At the GGA-PBEsol level, the Sn3RhLa(100) surface (I4mm) (9.5 Å film) shows a surface energy of 0.88 J/m2.

According to HSE, the TaTiScO6(100) surface (P42nm) (9.4 Å film) has a computed smallest direct gap of 4.426 eV.

According to MS-B86bl, Ba_{Bi}⁰ in BiAgBaS3 (P21/m) (24-atom cell) (remark: doubtful) has a net spin moment of the cell of 0.330 μB and a largest spin moment on one atom of 0.043 μB.

According to MS-B86bl, P_{Se} (site 1 of 2) in MoNb2Se2Te4 (P3m1) (1 in 8) (remark: doubtful: the cells may differ in a second way, such as a distortion that only some of them made, so their differences needn't come from the stated change) has a density of states within about 0.4 eV of the Fermi level of 0.641 states/eV per atom.

At the Stillinger-Weber (force field) level, Hg3STe2 (Cmc21) shows a volume of 30.5 Å³/atom.

According to SevenNet-0 (machine-learned potential), the NbYAsO(100) surface (P4/nmm) (9.8 Å film) has a surface energy of 1.06 J/m2.

At the LDA level, a neutral O vacancy (next to 1 Fe) in LiFePb2O6 (R3) (40-atom cell) shows a density of states within about 0.4 eV of the Fermi level of 0.338 states/eV per atom, a spin polarisation near the Fermi level of -41.61 %, a net spin moment of the cell of 8.063 μB and a largest spin moment on one atom of 2.582 μB.

At the SevenNet-l3i5 (machine-learned potential) level, A15 V3Pd (Pm-3n) shows a bulk modulus of 188 GPa.